At the r²SCAN+rVV10 level, Lu6Al2O (Fm-3m, no. 225) shows an average volume per atom of 21.7 Å3/atom.